Calculated properties

TiSn intermetallic [P6_3/mmc, hexagonal] by DFT-PBEsol => atomic volume 24 Å³ per atom
Ti2Sn intermetallic [P6_3/mmc, hexagonal], under biaxial strain of -1% in the (0001) plane by PET-OMat-S (machine-learned potential) => energy relative to the unstrained structure 3.516 meV/atom, average in-plane stress (σxx + σyy)/2 (tensile > 0) -3.126 GPa
calcium zinc oxide CaZnO2 [R-3m, rhombohedral] by DFT-PBEsol => B0 144 GPa
AlB3N4 [P-6m2, hexagonal] by SevenNet-l3i5+D3(BJ) (machine-learned potential) => ΔEf -0.6 eV atom⁻¹
CsCl-type AgZn by DFT-PBE => calculated density 8.908 g cm⁻³, average nearest-neighbor distance 2.758 Å, cell parameter a 3.185 Å, average of the 8 shortest interatomic distances from the Zn site 2.758 Å [measured: a = 3.162 Å (CsCl type (B2))]
CoPtCu2 intermetallic [P4mm, tetragonal] by MACE-MPA-0 (machine-learned potential) => B0 164 GPa
ordered WSe1.5Te0.5 [P2_1/m, monoclinic] by optB88-vdW => calculated band gap 0.7 eV
TiSiC2 [P3m1, trigonal], -3% axial strain in the [0001] direction by DFT-HSE06 => calculated direct band gap 2.288 eV
InHg3O2 [Pmma] by MACE-MPA-0 (machine-learned potential) => maximum zone-centre vibrational frequency of the computational cell 581.5 cm^-1
In5S5Cl [P2_1/m, monoclinic], +2.25% (001) biaxial strain, out-of-plane dimension fixed by HSE06@PBE => calculated band gap 1.9 eV
GaAlNP [P3m1] by PET-OMAD-S (machine-learned potential) => B0 110 GPa
calcium hafnium niobium oxide Ca2HfNbO6 [P4/mmm, tetragonal], constrained to the Sr2HfNbO6 lattice by LAK => calculated band gap 0.0 eV
TaNbWC3 [P3m1], -1% biaxial strain in the (0001) plane by DFT-PBE => average DOS within approximately ±0.2 eV of the Fermi level 0.403 states/eV per atom, energy relative to the unstrained structure 4.074 meV/atom, average in-plane stress (σxx + σyy)/2 (tensile > 0) -5.811 GPa
CsCoCl3 [P63/mmc] by DFT (LDA) => magnetic moment 0.6 μB per atom
AlNbO4 (aluminum niobate) [P-4m2, tetragonal] by SCAN (remark: doubtful) => hole effective mass (harmonic mean over directions) 1.048 m0
Na2TaNbO6 [Fm-3m] by revTPSS => atomic volume 12 Å³ per atom